Simulation summary

In4Sn in R-3m; r2SCAN+rVV10; crystal density 7.38 g/cm3; cohesive energy E_c 2.76 eV per atom; total DOS at the Fermi energy 0.45 per eV per atom
SrCaN in P-3m1; DFT-r2SCAN; crystal density 2.93 g/cm3; energy above the lowest-energy combination of other phases 22 meV atom⁻¹; cohesive energy E_c 3.66 eV per atom; total DOS at the Fermi energy 0.26 per eV per atom
aluminium arsenate (AlAsO4) in P2/c; DFT-r2SCAN; crystal density 5.22 g/cm3; energy above the lowest-energy combination of other phases 33 meV atom⁻¹; cohesive energy E_c 5.11 eV per atom [expt.: AlAsO4 (alarsite, P3121): density 3.32 g/cm³]
alpha-potassium tetrahydroborate in F-43m; r2SCAN+rVV10; crystal density 1.27 g/cm3; energy above the lowest-energy combination of other phases 7 meV atom⁻¹; cohesive energy E_c 3.22 eV per atom [expt.: density 1.178 g/cm³ (cubic)]
rutile tantalum(IV) oxide in P42/mnm; r2SCAN+rVV10; crystal density 10.12 g/cm3; energy above the lowest-energy combination of other phases 84 meV atom⁻¹; cohesive energy E_c 7.53 eV per atom; total DOS at the Fermi energy 0.37 per eV per atom [expt.: density 10 g/cm³ (tetragonal, 298 K)]
Li2RuN in P6/mmm; DFT-PBE; crystal density 4.89 g/cm3; energy above the lowest-energy combination of other phases 179 meV atom⁻¹; cohesive energy E_c 3.94 eV per atom; total DOS at the Fermi energy 0.50 per eV per atom
AuCu3-type YSn3 in Pm-3m; DFT-r2SCAN; crystal density 7.14 g/cm3; energy above the lowest-energy combination of other phases 82 meV atom⁻¹; cohesive energy E_c 3.87 eV per atom; total DOS at the Fermi energy 0.60 per eV per atom
MgZnMo2O8 in C2/m; DFT-r2SCAN; crystal density 4.24 g/cm3; energy above the lowest-energy combination of other phases 8 meV atom⁻¹; cohesive energy E_c 5.33 eV per atom
Ni2GaAl2 in P-3m1; DFT-PBE; crystal density 5.73 g/cm3; energy above the lowest-energy combination of other phases 8 meV atom⁻¹; cohesive energy E_c 4.34 eV per atom; total DOS at the Fermi energy 0.28 per eV per atom
RePCl in P21/c; DFT-r2SCAN; crystal density 7.42 g/cm3; energy above the lowest-energy combination of other phases 180 meV atom⁻¹; cohesive energy E_c 4.53 eV per atom
Ba2SrBr6 in I4/mmm; r2SCAN+rVV10; crystal density 4.31 g/cm3; energy above the lowest-energy combination of other phases 32 meV atom⁻¹; cohesive energy E_c 4.18 eV per atom
Sc2RuIn in Fm-3m; DFT-PBE; crystal density 6.58 g/cm3; energy above the lowest-energy combination of other phases 140 meV atom⁻¹; cohesive energy E_c 4.76 eV per atom; total DOS at the Fermi energy 0.57 per eV per atom
Na5Sb2H in P4mm; DFT-PBEsol; crystal density 2.89 g/cm3
Rb2MgCdI6 in Fm-3m; r2SCAN+rVV10; crystal density 4.46 g/cm3; energy above the lowest-energy combination of other phases 79 meV atom⁻¹; cohesive energy E_c 2.55 eV per atom
NaNdTi2O6 in P-1; DFT-r2SCAN; crystal density 5.24 g/cm3; energy above the lowest-energy combination of other phases -15 meV atom⁻¹
Pd5GaI2 in I4/mmm; r2SCAN+rVV10; crystal density 8.70 g/cm3; energy above the lowest-energy combination of other phases 16 meV atom⁻¹; cohesive energy E_c 3.85 eV per atom; total DOS at the Fermi energy 0.32 per eV per atom
Li2YZn2As2 in R-3m; DFT-r2SCAN; crystal density 5.28 g/cm3; energy above the lowest-energy combination of other phases 230 meV atom⁻¹; cohesive energy E_c 2.94 eV per atom; total DOS at the Fermi energy 0.23 per eV per atom
Li2GeI4 in Pnma; DFT-r2SCAN; crystal density 4.20 g/cm3; energy above the lowest-energy combination of other phases 39 meV atom⁻¹; cohesive energy E_c 2.61 eV per atom
CsBe2Br3Cl2 in C2; r2SCAN+rVV10; crystal density 3.52 g/cm3; cohesive energy E_c 3.57 eV per atom
TaHS in P-3m1; DFT-r2SCAN; crystal density 8.45 g/cm3; cohesive energy E_c 5.16 eV per atom; total DOS at the Fermi energy 0.124 per eV per atom
LiDyIn2Cl6 in R3; DFT-r2SCAN; crystal density 3.73 g/cm3
CsZn2AsH2 in P-3m1; r2SCAN+rVV10; crystal density 4.67 g/cm3; energy above the lowest-energy combination of other phases 100 meV atom⁻¹; cohesive energy E_c 2.20 eV per atom
Li7Zn5Ge3 in Fmm2; DFT-r2SCAN; crystal density 4.44 g/cm3; energy above the lowest-energy combination of other phases 40 meV atom⁻¹; cohesive energy E_c 2.31 eV per atom; total DOS at the Fermi energy 0.21 per eV per atom
Cs2LiTlF6 in Fm-3m; DFT-r2SCAN; crystal density 5.83 g/cm3; energy above the lowest-energy combination of other phases 19 meV atom⁻¹; cohesive energy E_c 3.71 eV per atom
arsenopyrite-type FeAsSe; DFT-r2SCAN; crystal density 7.34 g/cm3; cohesive energy E_c 3.59 eV per atom [expt.: density 7.24 g/cm³ (arsenopyrite type, 298 K, X-ray density)]
ScIrS in F-43m; DFT-r2SCAN; crystal density 8.45 g/cm3; energy above the lowest-energy combination of other phases 711 meV atom⁻¹; cohesive energy E_c 5.52 eV per atom; total DOS at the Fermi energy 0.06 per eV per atom
Li4SrAs2 in R-3m; r2SCAN+rVV10; crystal density 3.31 g/cm3; energy above the lowest-energy combination of other phases -12 meV atom⁻¹; cohesive energy E_c 3.08 eV per atom
GeH2·NH3·H2O in P21/c; r2SCAN+rVV10; crystal density 1.90 g/cm3; energy above the lowest-energy combination of other phases 44 meV atom⁻¹; cohesive energy E_c 3.24 eV per atom
Li2CuAl in P42/mmc; r2SCAN+rVV10; crystal density 3.15 g/cm3; cohesive energy E_c 2.87 eV per atom; total DOS at the Fermi energy 0.289 per eV per atom
KCu2Se2 in I4/mmm; r2SCAN+rVV10; crystal density 5.15 g/cm3; energy above the lowest-energy combination of other phases -42 meV atom⁻¹; cohesive energy E_c 3.56 eV per atom; total DOS at the Fermi energy 0.50 per eV per atom
CsSn3 in P63/mmc; DFT-r2SCAN; crystal density 5.05 g/cm3; energy above the lowest-energy combination of other phases 77 meV atom⁻¹; cohesive energy E_c 2.79 eV per atom; total DOS at the Fermi energy 0.28 per eV per atom
K2Lu3Zn6Ge4 in P-3m1; DFT-r2SCAN; crystal density 6.44 g/cm3; energy above the lowest-energy combination of other phases 39 meV atom⁻¹; cohesive energy E_c 3.03 eV per atom; total DOS at the Fermi energy 0.31 per eV per atom